Within r²SCAN, NaNiGa2Al4 (P4/mmm) is found to have a heat of formation of -0.3 eV per atom.

Within DD-RSH-CAM with spin-orbit coupling, triclinic PbC2NH8I2Br (P1) is found to have a calculated VBM–CBM gap of 2.1 eV.